Simulation summary

With PBEsol+DMFT, we obtain for Ir at the Rh position (next to 1 P) in Rh₂Ni₂AsP (P4mm, no. 99) (1 in every 8 substituted) a largest lasting moment of a d shell in the paramagnet of 0.050 μB and a largest instantaneous moment of a d shell of 1.193 μB.
With PBEsol+DMFT, we obtain for a (112̄0)-oriented CoAg₂Cu surface (R3m, no. 160) (d_slab = 4.1 Å) a largest lasting moment of a d shell in the paramagnet of 1.785 μB, a largest instantaneous moment of a d shell of 1.918 μB and a mass enhancement of the quasiparticles of 5.537.
Calculations on a (101̄0) thin film of TaCrGe (about 12 Å thick, orientation given in the ordered crystal's axes, with zirconium in place of the outermost tantalum) with PBEsol+DMFT yield a largest lasting moment of a d shell in the paramagnet of 2.225 μB and a largest instantaneous moment of a d shell of 2.882 μB.
With PBEsol+DMFT, we obtain for a neutral Hf-on-Zr antisite in Hf2Zr2VS10 (C2/m) (30-atom cell) a largest lasting moment of a d shell in the paramagnet of 1.030 μB and a largest instantaneous moment of a d shell of 1.919 μB.
Calculations on Cd at the Ca position in Ca₂MnPd₃As₄ (P4̄m2, no. 115) (1 in every 8 substituted) with PBEsol+DMFT yield a largest lasting moment of a d shell in the paramagnet of 3.685 μB and a largest instantaneous moment of a d shell of 3.814 μB.
With PBEsol+DMFT, we obtain for a neutral vacancy on the Mn sublattice in Cs₂MnF₂Cl₄ (I4/mmm, no. 139) (supercell of 36 atoms) a largest lasting moment of a d shell in the paramagnet of 3.149 μB and a largest instantaneous moment of a d shell of 3.345 μB.
With PBEsol+DMFT, we obtain for a neutral vacancy on the O sublattice (next to 1 Rh) in Ba₄RhO₆ (I4/mmm, no. 139) (supercell of 33 atoms) a largest lasting moment of a d shell in the paramagnet of 0.257 μB and a largest instantaneous moment of a d shell of 1.214 μB.
Calculations on Co3Sn4 (R-3m) with PBEsol+DMFT yield a largest lasting moment of a d shell in the paramagnet of 0.338 μB and a largest instantaneous moment of a d shell of 1.428 μB.